formula	symmetry	system	theory	remark	result
AlAsSiS	-	two-dimensional structure	PBEsol+D3(BJ)	doubtful	ionization energy 5.76 eV
tetragonal InRh₂Nb₂Sb	I4̄2d	-	MGGAC	-	theoretical bandgap 0.47 eV
Ir4Rh5Ni	P4/mmm	(110) surface, 7.6 Å film	MACE-MPA-0 (machine-learned potential)	-	surface energy 2.50 J m-2
tetragonal Ti₂Cd₂TlCs₃O₈	P4̄	-	HSE06 hybrid DFT	doubtful: the cell and its end members may not have kept one structure	E_mix (ref. Cs₂CdTiO₄ and Tl₂CdTiO₄, both I4̄) 1.938 meV/atom
rhombohedral ZnCo₃C	R3̄m	magnesium on the zinc site (Mg_{Zn}), 1-in-7 replacement	r2SCAN meta-GGA	doubtful: the cells may be in different spin or electronic states, so their differences needn't come from the stated change	ΔE_sub -0.34 eV
monoclinic Zr₂FeAgF₁₁	C2/m	-	HSE06 hybrid DFT	-	theoretical electronic gap between occupied and empty levels 3.743 eV; maximum site-projected spin moment 3.610 μB
tetragonal Nb₇Ti	I4/mmm	(1 0 0)-oriented surface, 4.6 Å slab	GGA-PBEsol	doubtful	near-Fermi-level density of states (DOS, window half-width ≈ 0.2 eV) 1.345 states/eV per atom
tetragonal GaRuZrSc	P4mm	cadmium on the scandium site (Cd_{Sc}), 1-in-8 replacement	r2SCAN+SOC	-	near-Fermi-level density of states (DOS, window half-width ≈ 0.4 eV) 0.344 states/eV per atom